{"compound": "AlCuRhHf", "space_group": "No. 216", "system": "(110) slab, 8.8 Å thin film", "method": "optPBE-vdW", "calculated energy band gap [eV]": 0.00}
{"compound": "RuCuAl4", "space_group": "P4/mmm", "method": "GGA-PBEsol", "lowest Γ-point phonon frequency excluding acoustic modes (imaginary reported as negative) [cm-1]": 127.0}
{"compound": "FeGa4Al", "space_group": "I4/mcm", "system": "Ge substituting for Al, 1 in 4", "method": "PET-OMat-S (machine-learned potential)", "substitution energy E_sub [eV]": 0.39}
{"compound": "Fe3O4", "space_group": "Fd-3m", "system": "Mo substituting for Fe (4-fold site), 1 in 12", "method": "GGA-PBEsol", "near-Fermi-level density of states (DOS, window half-width ≈ 0.4 eV) [states/eV per atom]": 0.735, "spin polarisation in the vicinity of the Fermi level [%]": -48.70, "total spin magnetic moment of the cell [μB]": 47.71, "maximum local spin moment [μB]": 3.638}
{"compound": "PtRuO4", "space_group": "No. 14", "system": "(010) slab, 4.5 Å thin film", "method": "GGA-PBEsol", "surface energy per unit area [J/m^2]": 1.53}
{"compound": "Cd3ZnSSe3", "space_group": "P3m1", "system": "Bi substituting for Se (site 2 of 3), 1 in 12", "method": "DFT-LDA", "remark": "doubtful: the moment doesn't fit the electron count, so bands are partly filled on this k-mesh", "total spin magnetic moment of the cell [μB]": 0.664, "maximum local spin moment [μB]": 0.333}
{"compound": "Pd2Rb3CsH8", "space_group": "No. 81", "method": "GGA-PBEsol", "bulk modulus B_0 [GPa]": 14}
{"compound": "Mo", "space_group": "Pm-3n", "system": "(001) surface, 3.1 Å film", "method": "DFT-LDA", "E_vac − E_F [eV]": 4.54, "expt.": "Mo (bcc, Im-3m): work function 4.53 eV (single crystal, (001) face)"}
{"compound": "Sc4NS", "space_group": "No. 12", "system": "(010) slab, 5.0 Å thin film", "method": "BEEF-vdW", "E_vac − E_F [eV]": 3.31}
{"compound": "AlAuS2", "space_group": "No. 15", "system": "(001) slab, 8.8 Å thin film", "method": "HSE06 hybrid DFT", "calculated minimum direct band gap [eV]": 2.905}
{"compound": "Mo3WC4", "space_group": "No. 31", "method": "GGA-PBEsol", "near-Fermi-level density of states (DOS, window half-width ≈ 0.4 eV) [states/eV per atom]": 0.213, "polycrystalline shear modulus in the Voigt-Reuss-Hill approximation [GPa]": 270.7, "Hill-averaged Young's modulus [GPa]": 656.9, "VRH Poisson's ratio": 0.213, "polycrystalline longitudinal sound velocity [km/s]": 8.377, "transverse acoustic velocity v_T in polycrystalline form [km/s]": 5.057}
{"compound": "CaZrIr2Al", "space_group": "I-4m2", "method": "MACE-MPA-0 (machine-learned potential)", "volume per atom [A^3/atom]": 20.4}
{"compound": "scheelite-type CrSrO4", "system": "substitutional vanadium on the chromium site, 25% V substitution", "method": "r2SCAN meta-GGA", "total spin magnetic moment of the cell [μB]": 1, "maximum local spin moment [μB]": 0.214}
{"compound": "Al3Ga2RuSc3", "space_group": "No. 189", "method": "HISS", "calculated energy band gap [eV]": 0.00}
{"compound": "InZnCa", "space_group": "No. 157", "system": "neutral zinc vacancy, 27-atom supercell, elemental reference states", "method": "r2SCAN+rVV10", "defect formation energy [eV]": 1.03}
{"compound": "ZnHgS2", "space_group": "No. 160", "system": "(11-20) slab, 7.9 Å thin film", "method": "GGA-PBEsol", "electron affinity χ [eV]": 4.47}
{"compound": "OsKOBr4", "space_group": "No. 12", "method": "r2SCAN+rVV10", "volume per atom [A^3/atom]": 25.3}
{"compound": "Nb3Ti3Hf2C4", "space_group": "No. 156", "system": "substitutional phosphorus on the carbon site (site 3 of 4), 1 out of 16", "method": "GGA-PBEsol", "substitution energy E_sub [eV]": 1.05}
{"compound": "Fe2CoNi3", "space_group": "Cmmm", "method": "r2SCAN+rVV10", "magnetization M [μB/atom]": 1.64}
{"compound": "W3TaS3Se5", "space_group": "No. 6", "system": "neutral tungsten vacancy (next to 1 S and 5 Se), 24-atom supercell, elemental reference states", "method": "PET-OMat-S (machine-learned potential)", "remark": "doubtful: it includes the strain energy of another functional's geometry", "defect formation energy [eV]": 4.73}
{"compound": "Sn3Si4", "space_group": "No. 12", "system": "neutral tin vacancy (site 3 of 3), simulation box of 42 atoms", "method": "SCAN", "near-Fermi-level density of states (DOS, window half-width ≈ 0.4 eV) [states/eV per atom]": 0.142}
{"compound": "Zr3Ni4Bi2Sb2", "space_group": "Fmm2", "system": "V substituting for Zr (site 2 of 2), 1 in 9", "method": "GGA-PBEsol", "remark": "doubtful: the moment doesn't fit the electron count, so bands are partly filled on this k-mesh", "total spin magnetic moment of the cell [μB]": 0.681, "maximum local spin moment [μB]": 0.588}
{"compound": "Mn3VTa2", "space_group": "No. 194", "method": "GGA-PBEsol", "near-Fermi-level density of states (DOS, window half-width ≈ 0.4 eV) [states/eV per atom]": 1.313, "spin polarisation in the vicinity of the Fermi level [%]": 10.33, "maximum local spin moment [μB]": 0.634}
{"compound": "AlGa5P6", "space_group": "No. 25", "system": "substitutional selenium on the phosphorus site (site 1 of 4), 1 out of 12", "method": "r2SCAN+D4", "substitution energy E_sub [eV]": 0.92}